DFT results

At the DFT-LDA level, infinite-layer SrCuO2 (space group P4/mmm) (+2.25% uniaxial strain along [100]) shows a computed band gap of 0.00 eV. Measurements on unstrained SrCuO2 (phase not stated) find an optical gap of 1.8 eV.